First-principles data

We ran DFT-PBEsol on Si on the As site (site 1 of 3) in ordered GaP0.2As0.6Sb0.2 [R3m, #160] (1 of 12 replaced) (remark: doubtful: the moment doesn't fit the electron count, so bands are partly filled on this k-mesh) and found that its total spin moment per cell is 0.514 μB and its maximum site-projected spin moment is 0.043 μB.